{"compound": "CoNi2Si6", "space_group": "C2/m", "system": "Ga substituting for Si (4-fold site), 1 in 24", "method": "DFT-r2SCAN", "lattice constant a [Å]": 5.338, "lattice constant b [Å]": 5.345, "lattice constant c [Å]": 8.480, "mean distance from the doped site to its 4 nearest neighbours [Å]": 2.372, "change in volume per atom [%]": 0.470}
{"compound": "LaY3PtCu3", "space_group": "Pmm2, #25", "method": "vdW-DF2", "formation energy [eV/atom]": -0.59}
{"compound": "RuNi", "space_group": "P3m1", "system": "(11-20) surface, 7.9 Å film", "method": "HISS", "work function [eV]": 4.47}
{"compound": "rock-salt ZrC", "space_group": "Fm-3m, #225", "system": "Sc-on-Zr substitution (ScZr), sublattice concentration 1/16", "method": "r2SCAN+SOC", "substitution energy [eV]": 0.97}